Computed values

r2SCAN+rVV10 gives PbTh2O5 [C2/m, no. 12] a formation energy of -3.42 eV/atom.
r2SCAN+rVV10 gives NaLi2Sb [Fm-3m] a formation energy of -0.69 eV/atom.